Compound, Symmetry, Case, Theory, Remark, Electron band mass [m₀]
ScGe2SbS5, P3m1, -, r2SCAN, doubtful, 0.84
Sn4Si3GeO16, Immm, -, r2SCAN+rVV10, -, 0.28
HfSSe, P21/m, -, r2SCAN+D3(BJ), -, 0.75
Mg2AlTaO6, Fm-3m, -, revPBE, -, 0.32
O1-NiO2, P-3m1, "sheet, 1 layer", LDA, -, 1.04
ZrHf3S5Se3, Pm, "sheet, 1 layer", rev-vdW-DF2, -, 0.35
MoCaSrBaO6, F-43m, -, PBE, doubtful, 0.88
MgCaH4, I41md, -, PBE, doubtful, 0.64
TiSrBaO4, I4mm, -, r2SCAN, doubtful, 0.67
AlScGa6In4N12, Cm, -, PBE, -, 0.11
Zn5CdTeS2Se3, Cm, -, LDA, -, 0.11
ZnMnCl4, C2/m, "sheet, 1 layer", rVV10, -, 0.91